LAK on r2SCAN geometries predicts that the metal atom (of those within 4 Å) whose 1s level changes most at interstitial H (charge +1) in InGaZnO$_{4}$ in the amorphous phase (remark: such values missed their lab check, which had only other elements; a learned potential made the glass; some sites include a lasting rearrangement of the glass) has an absolute value of C_Q(¹¹⁵In), averaged over 11 In-occupied sites of 250 MHz, a ¹¹⁵In nuclear quadrupole coupling constant C_Q (absolute value, minimum over 11 indium sites) of 204 MHz, an unsigned quadrupolar coupling C_Q of the ¹¹⁵In nucleus, greatest value among 11 sites where the species is In of 337 MHz, a 1σ spread in the magnitude of C_Q(¹¹⁵In) across 11 In sites of 37 MHz, a 7-site mean of the magnitude of C_Q = eQV_zz/h for In-115 bound to 5 O of 246 MHz and a 4-site mean of the magnitude of C_Q = eQV_zz/h for In-115 bound to 6 O of 257 MHz.
HSE06-D3(BJ)//r2SCAN+rVV10 with a ωB97M-V cluster correction predicts that the reaction SbCl3(g) → SbCl2* + Cl* (dissociative adsorption) at two bonded surface atoms (bare Si and bare Si) on H-terminated Si(110) except at the reaction site (surface cell area 1.25 nm²) (remark: not checked against measurements) has a reaction energy from separated reactants to product of -3.10 eV.
transition-state theory on ωB97M-V//r2SCAN+rVV10 gives tris(dimethylamino)silane adsorbed on amorphous SiO2 with 4.1 OH per nm² (1.45 nm² cell, gas at 10 Pa) (remark: not checked against measurements; one patch of a glass that a learned potential made; the slab has a lower form) a log₁₀ of the equilibrium fractional surface coverage of the undissociated molecule at 250 °C, reactions excluded of -4.7.
rev-vdW-DF2 gives RhCl3 adsorbed on Al/Rh-terminated RhAl(110) (remark: this method missed its lab check on binding energies; some starts fell apart, so it may be short-lived) a G$_{ads}$ (harmonic), 10 Pa, 200 °C of -3.23 eV, a G$_{ads}$ (harmonic), 10 Pa, 300 °C of -2.95 eV and a G$_{ads}$ (harmonic), 10 Pa, 400 °C of -2.68 eV.
HSE06 on r2SCAN+rVV10 geometries gives an unsupported (111) nanosheet comprising 4 cationic layers of m-HfO$_{2}$ (P21/c) (nothing adsorbed on either face) (remark: not checked against measurements; the k-mesh can miss a band edge) an electron affinity from the bulk CBM, averaged over both surfaces of 2.42 eV.
optB88-vdW//rev-vdW-DF2 predicts that adsorbed Mo(CO)(NO) on Mo(321) (remark: the same calculation in rev-vdW-DF2 missed its lab check; some starts fell apart, so it may be short-lived) has a formation energy with Mo(s), CH$_{4}$(g), H$_{2}$O(g), NH$_{3}$(g) and H$_{2}$(g) as reference species of 0.92 eV.
rev-vdW-DF2 predicts that cyclic CCCH(O)CHCHCH adsorbed on the Ru(10-15) surface has a minimum adsorbate–surface O–Ru distance of 2.05 angstrom, a minimum adsorbate–surface C–Ru distance of 2.04 angstrom, an intra-adsorbate O–C bond length of 1.46 angstrom and a r$_{max}$(C–C), adsorbate-internal bonds of 1.53 angstrom.
DD-r2SCAN predicts that an Os atom occupying a Si lattice site in β-silicon nitride (most stable configuration of each charge state) (remark: not checked against measurements) has a lowest eigenvalue of the elastic dipole tensor in charge state 0 (positive for lattice expansion) of 3.9 eV, a second-largest principal component of the elastic dipole tensor for charge state 0 (positive if the defect expands the lattice) of 14.8 eV and a largest principal value of the elastic dipole tensor in charge state 0 (positive for lattice expansion) of 16.2 eV.